formula  system  theory  remark  adsorption energy E_ads (negative = exothermic) [eV]
α-cristobalite SiO2(101) (4.9 single silanols per nm²) with adsorbed TiI4  adsorbed as the whole molecule, 0.61 per square nanometre  r2SCAN+rVV10  this method missed its lab check  -0.73
Mo(NMe2)4 adsorbed on amorphous HfO2 with 6.7 OH per nm²  adsorbed as the whole molecule, 0.84 per square nanometre  ωB97M-V//r2SCAN+rVV10  not checked against measurements; one small patch, and a learned potential made the glass; at best metastable, as a reacted form is lower in r2SCAN+rVV10  -1.66
GaEt3 adsorbed on Si(100)-(2×1), with one NH2 and one H on each dimer, and every NH2 on the same side of the row  adsorbed as the whole molecule, 0.85 per square nanometre  r2SCAN+rVV10  not checked against measurements  -1.11